Computed values

We ran OFR2 on TiNbNi2Si4 (space group P4mm) and found that its electronic DOS in a window of about ±0.4 eV centered on the Fermi energy is 0.644 states/eV per atom. We ran r2SCAN+D4 on Sr3MgN (space group R-3m) and found that its electronic DOS in a window of about ±0.4 eV centered on the Fermi energy is 0.740 states/eV per atom. When the neutral point defect N_i in tetragonal Sc2TiZnN (space group P4/mmm) (30-atom host supercell) is calculated with HSE06, the electronic DOS in a window of about ±0.4 eV centered on the Fermi energy is 0.324 states/eV per atom. When tetragonal MgTiPt6 (space group P4/mmm) is calculated with HSE06, the electronic DOS in a window of about ±0.4 eV centered on the Fermi energy is 0.470 states/eV per atom. We ran HSE06 on TiCu3 (space group P63/mmc) and found that its electronic DOS in a window of about ±0.4 eV centered on the Fermi energy is 0.675 states/eV per atom. When the point defect W_Ta (site 3 of 3) in trigonal ZrTa5Al2C4 (space group P-3m1) (on 1 of 20 sublattice sites) is calculated with HISS, the electronic DOS in a window of about ±0.4 eV centered on the Fermi energy is 0.188 states/eV per atom. When the neutral point defect V_O in tetragonal GdSnO (space group P4/nmm) (24-atom host supercell) is calculated with r²SCAN (remark: doubtful), the electronic DOS in a window of about ±0.4 eV centered on the Fermi energy is 0.229 states/eV per atom and the total magnetization of the cell is 57.15 Bohr magnetons. We ran OFR2 on orthorhombic Y2Pt (space group Pnma) and found that its electronic DOS in a window of about ±0.4 eV centered on the Fermi energy is 0.942 states/eV per atom. When cubic Ca2AgIn (space group Fm-3m) is calculated with vdW-DF-cx, the electronic DOS in a window of about ±0.4 eV centered on the Fermi energy is 0.638 states/eV per atom. We ran PBEsol on Ca2Pt4NiGe3 (space group P-4m2) and found that its electronic DOS in a window of about ±0.4 eV centered on the Fermi energy is 0.604 states/eV per atom. We ran LDA on G-phase MnAl12 and found that its electronic DOS in a window of about ±0.4 eV centered on the Fermi energy is 0.305 states/eV per atom. When cubic Ca3InO (space group Pm-3m) is calculated with r2SCAN+SOC, the electronic DOS in a window of about ±0.4 eV centered on the Fermi energy is 0.506 states/eV per atom. When Zr substituting for Ti in Ti3AlC (space group Pm-3m) (1 in 24) is calculated with PBEsol, the electronic DOS in a window of about ±0.4 eV centered on the Fermi energy is 0.658 states/eV per atom. When rhombohedral MnCr2GeSe6 (space group R3) is calculated with PBEsol, the electronic DOS in a window of about ±0.4 eV centered on the Fermi energy is 0.446 states/eV per atom, the spin polarization around the Fermi energy is 19.49 % and the largest local spin magnetic moment μ_spin is 3.354 Bohr magnetons. When a neutral Ni-on-Mg antisite (next to 10 Mg, 1 Ni and 1 Sn) in Mg14NiSn (space group P-6m2) (32-atom cell) is calculated with HSE06, the electronic DOS in a window of about ±0.4 eV centered on the Fermi energy is 0.306 states/eV per atom. When the point defect In_Mg in monoclinic Mg2LaPt2 (space group P2/m) (on 1 of 12 sublattice sites) is calculated with HSE06, the electronic DOS in a window of about ±0.4 eV centered on the Fermi energy is 0.435 states/eV per atom.